Compound & Symmetry & Case & Functional & Electron affinity χ [eV] \\
\hline
lanthanum iodide & No. 148 & 2D sheet, 2-layer stack & PBE+D4 & 3.68 \\